We ran mBEEF on a neutral Ge vacancy (site 3 of 6) in monoclinic Ge11C (C2, #5) (supercell size: 24 atoms, chemical potential limit: Ge-rich) (remark: doubtful: it includes the strain energy of another functional's geometry) and found that its E_form is 0.66 eV.
When a neutral As vacancy (next to 4 In) in trigonal In3AlP2As2 (P3m1, #156) (32-atom supercell, elemental reference states) is calculated with DFT (PBEsol) (remark: doubtful), the E_form is 2.08 eV.
We ran DFT (PBEsol) on a neutral Al vacancy (next to 6 Al, 2 Nb and 4 Ti) in orthorhombic Ti-Nb-Al compound Ti3Nb3Al10 (Cmmm, #65) (32-atom supercell, elemental reference states) and found that its E_form is 2.55 eV.
When a neutral Zn vacancy (site 6 of 6) in rhombohedral MgZn6Te7 (magnesium zinc telluride) (R3m, #160) (42-atom supercell, elemental reference states) is calculated with DFT (PBEsol), the E_form is 2.27 eV.